{"compound": "Wulff shape of non-polar orthorhombic (Pbcn) ZrO2", "system": "with water at a chemical potential of -1.0 eV from a free molecule's energy at 0 K, built from the faces (001), (010), (011), (100), (101), (110), (111)", "method": "r2SCAN+rVV10", "remark": "not checked against measurements; the Pbcn crystal isn't quite a minimum", "area share of the (011) faces [%]": 9}